DFT results

When YNi4Si (Cmmm) is calculated with r2SCAN, the interband ε2 (3 eV) is 9.0 and the interband ε2 (5 eV) is 5.9.
We ran r2SCAN+rVV10 on monoclinic C6H2O2F4 (No. 14) and found that its distance to the next valence band is 0.00 eV.